compound, symmetry, method, result
Ni5Ga2Al, Cmmm, r2SCAN, elastic constant C11 231 GPa; elastic constant C12 165 GPa; elastic constant C13 165 GPa; elastic constant C22 272 GPa; elastic constant C23 127 GPa; elastic constant C33 281 GPa
Rb2Tl2S3, C2/m, r2SCAN+rVV10, ΔEf -0.8 eV atom⁻¹